{"formula": "interstitial Y in PSG, P/Si = 0.125", "case": "total cell charge +2, mean over cells of the lowest-energy site", "xc": "r²SCAN", "remark": "this method missed its lab check; the glass is a bond-switching model; charge or spin leaves the guest in some cells; an electronic state is unsure", "minimum interatomic distance to Y [Å]": 2.09}